[PBEsol+DMFT at 600 K] RuFe2O3Cl4 (#71), double counting: following, kelvin: 600: magnetic ions' share of the states at the poorer edge of that gap = 0.0 %
[PBEsol+DMFT at 600 K] MnNiNaO4 (#2), double counting: following, kelvin: 600: magnetic ions' share of the states at the poorer edge of that gap = 0.0 %
[PBEsol+DMFT at 600 K] Rb2FeI4 (P21): magnetic ions' share of the states at the poorer edge of that gap = 81 %
[PBEsol+DMFT at 600 K] V2La2O3Te2 (#139), double counting: following, kelvin: 600: magnetic ions' share of the states at the poorer edge of that gap = 78 %
[PBEsol+DMFT at 600 K] VMn2Se3 (#160), double counting: following, kelvin: 600: magnetic ions' share of the states at the poorer edge of that gap = 39 %
[PBEsol+DMFT at 600 K] thiospinel Sc2MnS4, double counting: following, kelvin: 600: magnetic ions' share of the states at the poorer edge of that gap = 2 %
[PBEsol+DMFT at 600 K] TaNiSr2O6 (#87), double counting: following, kelvin: 600: magnetic ions' share of the states at the poorer edge of that gap = 0.0 %
[PBEsol+DMFT at 600 K] NiKO2 (#12), double counting: following, kelvin: 600: magnetic ions' share of the states at the poorer edge of that gap = 48 %
[PBEsol+DMFT at 600 K] ferrosoferric oxide (Fe3O4) (#74), double counting: following, kelvin: 600: magnetic ions' share of the states at the poorer edge of that gap = 31 %
[PBEsol+DMFT at 600 K] MnRb2Cl5 (#63), double counting: following, kelvin: 600: magnetic ions' share of the states at the poorer edge of that gap = 47 %
[PBEsol+DMFT at 600 K] Cs2MnCl5 (Pnma), double counting: following, kelvin: 600: magnetic ions' share of the states at the poorer edge of that gap = 41 %
[PBEsol+DMFT at 600 K] FeMnNa2O4 (#10), double counting: following, kelvin: 600: magnetic ions' share of the states at the poorer edge of that gap = 30 %